tetragonal Ca$_3$TiO$_5$ (P4/mmm, #123), (1 1 0)-oriented surface by r²SCAN (remark: may be polar) → specific surface energy 1.9 J/m2
tetragonal Ti$_3$Ta$_2$Re$_4$Pd (P4/mmm, #123), (0 0 1)-oriented surface by r²SCAN → specific surface energy 2.0 J/m2
Al(NH3)PO4 (P3), (01-11) surface by r²SCAN+rVV10 (remark: may be polar) → specific surface energy 1.0 J/m2
monoclinic Na$_7$EuBe$_8$SiO$_4$(AsO$_4$)$_7$ (C2, #5), (0 1 1)-oriented surface by r²SCAN → specific surface energy 0.7 J/m2
tetragonal NiB (nickel monoboride) (I4$_1$/amd, #141), (1 1 4)-oriented surface, NSP calculation by r²SCAN → specific surface energy 1.9 J/m2
CaLaGaHfO6 (Pc), (010) surface, another cut by r²SCAN → specific surface energy 1.4 J/m2
tetragonal Cu$_4$ZnGa$_2$GeS$_8$ (P$\bar{4}$2m, #111), (1 0 1)-oriented surface by r²SCAN+rVV10 → specific surface energy 0.9 J/m2
RbTe3 (Cmcm), (100) surface by r²SCAN+rVV10 → specific surface energy 0.2 J/m2
monoclinic Mg$_5$Ag$_9$ (Cm, #8), (3 1 $\bar{2}$)-oriented surface by LDA → specific surface energy 1.1 J/m2
orthorhombic Ta$_3$WSi$_2$ (Fmm2, #42), (1 1 0)-oriented surface by r²SCAN → specific surface energy 2.6 J/m2
rhombohedral BaPbHf$_2$O$_6$ (R3, #146), (02$\bar{2}$1)-oriented surface by r²SCAN → specific surface energy 1.3 J/m2
beta-Ta (P42/mnm), (101) surface by r²SCAN → specific surface energy 2.7 J/m2; vs expt.: Ta (Im-3m): mean surface energy = 2.5 J/m² (solid at melting point)
rhombohedral Ca$_7$Nb$_2$O$_{12}$ (R32, #155), (11$\bar{2}$0)-oriented surface by r²SCAN → specific surface energy 1.1 J/m2
triclinic Be$_8$Ge$_8$BiP$_{15}$ (P1, #1), (1 0 0)-oriented surface by r²SCAN (remark: may be polar) → specific surface energy 1.0 J/m2
rhombohedral Ti$_6$Ru$_7$Be (R$\bar{3}$, #148), (4$\bar{3}$$\bar{1}$1)-oriented surface by r²SCAN → specific surface energy 3.0 J/m2
orthorhombic BaNi$_2$P$_4$ (Cccm, #66), (0 1 3)-oriented surface, NSP calculation by r²SCAN → specific surface energy 0.7 J/m2
Cu3Al2 (Cmcm), (010) surface by r²SCAN → specific surface energy 1.2 J/m2
hexagonal MnRu$_3$ (P6$_3$/mmc, #194), (0001)-oriented surface by r²SCAN → specific surface energy 2.4 J/m2
tetragonal LuCu$_2$O$_4$ (I4$_1$/a, #88), (2 1 1)-oriented surface by r²SCAN+U+rVV10 → specific surface energy 1.6 J/m2
cubic Mn$_5$Co$_{24}$ (I$\bar{4}$3m, #217), (2 1 1)-oriented surface by r²SCAN → specific surface energy 2.4 J/m2
hexagonal YGaO3 (P63cm), (21-30) surface by r²SCAN → specific surface energy 1.0 J/m2
InZr3N2 (P63/mmc), (20-23) surface by r²SCAN → specific surface energy 1.7 J/m2
Hf4Ir2Pd2Sn2SbAs (R3m), (10-17) surface by r²SCAN (remark: may be polar) → specific surface energy 1.9 J/m2
monoclinic ZnNiP$_2$S$_6$ (P2$_1$, #4), (0 1 0)-oriented surface by r²SCAN+rVV10 → specific surface energy 0.1 J/m2